hydroxylated monoclinic HfO2(-111) surface (2.3 terminal OH/nm², 2.3 bridging OH/nm²), intact adsorbed Co(CO)3(NO), adsorbate coverage of 0.76 per nm² by r2SCAN on r2SCAN+rVV10 geometries (remark: a bond of the surface opens) → vacuum-level shift upon adsorption (vs. the adsorbate-free surface) 0.32 eV
gallium zinc oxide (amorphous, 1 Ga per 1 Zn), Ga atom (neighbours O at 1.81, 1.82, 1.83 and 1.86 Å; nearest metal Zn at 2.81 Å; 2.29 Å from the defect) at interstitial H (charge +1; as a hydroxyl; nearest metals Ga at 2.3 Å, Ga at 2.3 Å, Zn at 2.4 Å, Ga at 2.7 Å and Zn at 3.0 Å) by LAK on r2SCAN geometries (remark: such values missed their lab check; a learned potential made the glass; includes a lasting rearrangement of the glass) → C_Q(⁷¹Ga) -14.4 MHz, asymmetry parameter of the nuclear quadrupole interaction 0.47
bare C54-TiSi2(001), surface Ti atom (bonded to H and 7 Si, and to Si of the adsorbate; 0.1 Å above the adsorbate-free surface's top heavy atom) beside intact adsorbed SiH3Cl, coverage 0.64 per nm² by r2SCAN ΔSCF on r2SCAN+rVV10 geometries (remark: its lab check passed, but had no case like this; the thin slab distorts; the surface is metastable, as it has a lower form; at best metastable, as a reacted form is lower) → Ti 2p3/2 CLS relative to the substrate component 0.53 eV, initial-state term of ΔEB(Ti 2p3/2) relative to the substrate line 0.77 eV, final-state relaxation term in BE(Ti 2p3/2) − BE(substrate Ti 2p3/2) -0.24 eV
rearranged form of bare β-Si3N4(0001), one impact of a neutral 25 eV Cl atom, incident along the normal, aimed at a point 0.1 Å from the highest Si atom, on a line that passes 0.10 Å from Si 0.6 Å below the top and 1.66 Å from N at the top, slab at 0 K by RPBE on r2SCAN geometries (remark: not checked against measurements; one trajectory, not a mean) → permanent energy change from the Cl impact (relaxed slab with the Cl and any ejected species at rest, vs. untouched slab and free projectile) -0.70 eV
HfO4Zr in Pc, no. 7, substitutional Sr impurity at the Hf site paired with a substitutional W impurity at the Hf site (Sr_Hf–W_Hf), alloy with ordered site occupancies, energetically preferred defect structure taken separately for each charge by hybrid DFT (HSE06) (remark: the supercell may bias an open shell's anisotropy; not checked against measurements) → algebraically smallest eigenvalue of Pij, the elastic dipole tensor, in the -2 charge state with EF at the valence-band edge (positive if the crystal expands) 10.6 eV, P2 (principal elastic dipole components ordered P1 ≤ P2 ≤ P3, positive = expansive), q = -2, EF = E_VBM 17.5 eV, largest principal value of the elastic dipole tensor in charge state -2 with the Fermi level at the VBM (positive for lattice expansion) 23.1 eV
wurtzite AlN in P6_3mc, no. 186, substitutional Be impurity at the Al site paired with the N vacancy (Be_Al–V_N), total spin moment of 1 μB in the +1 charge state and 0 μB in the 0 charge state by DD-r2SCAN → offset ΔQ of the potential energy curve minima for charge states +1 and 0 2.35 amu^½ Å, maximum atomic displacement between charge states +1 and 0 0.34 Å
monoclinic O2Zr, substitutional Si impurity at the Zr site paired with a substitutional Ti impurity at the Zr site (Si_Zr–Ti_Zr), charge 0, atom: Si with 4 O at 1.64 to 1.71 Å and 1 Ti at 2.87 Å, part of the defect by DFT (r2SCAN) → ground-state Bader charge of Si 3.15 e
gaseous MoI4, name: molybdenum tetraiodide by binary-encounter-Bethe (BEB) theory on G0W0 levels//ωB97X-D3(BJ) (remark: not checked against measurements) → total electron-impact ionization cross section at 70 eV 27.2 Å², total electron-impact ionization cross section at 100 eV 24.9 Å², total electron-impact ionization cross section at 200 eV 18.1 Å², total electron-impact ionization cross section at 500 eV 10.0 Å², total electron-impact ionization cross section at 1000 eV 5.91 Å²
Mn_6 cluster on the clean GaAs(110) surface, minimum-energy configuration found, non-reacted with the surface by rev-vdW-DF2 (remark: the same calculation in r2SCAN+rVV10 missed its lab check; includes a change of depth between the clusters; a larger cell may hold a lower, longer shape; rests on an intact structure that is metastable against reacting with the surface; its magnetic state differs between methods; the flat form isn't level) → E_frag (4 + 2 atoms, fragments adsorbed) -0.06 eV
indium zinc oxide (amorphous, 2 In per 1 Zn), O atom (bonded to 2 In and 1 Zn at 1.94 to 2.08 Å), no defects, quench #6 by LAK on r2SCAN geometries (remark: such values missed their lab check; a learned potential made the glass) → ¹⁷O NMR quadrupolar coupling parameter C_Q 4.51 MHz
SrZrO3 (perovskite, 8 f.u. cell, 1 Nb in place of Zr, 1 N in place of O), most favorable arrangement found, cell and ions relaxed, space group P1, referred to pseudo-cubic axes a ≤ b ≤ c by DFT (LDA) (remark: not checked against measurements; the cell is polar, so this may be a frozen ferroelectric's response; includes local shifts around the defects) → ionic contribution to the polarization based on formal charges 4.2 μC/cm²
the reaction SiH2I2* → SiH2I* + I* on Si-terminated CoSi2(111) precovered with 0.7 iPr-dad per nm², 1.49 nm² cell, iPr-dad: 1,4-diisopropyl-1,4-diazabutadiene by harmonic transition-state theory on RPBE//rev-vdW-DF2 (remark: DFT didn't follow the whole path; the reactant is unbound in this method, so this means little) → lg(k_fwd/s⁻¹) at 200 °C 4.2, lg(k_fwd/s⁻¹) at 300 °C 5.6, lg(k_fwd/s⁻¹) at 400 °C 6.6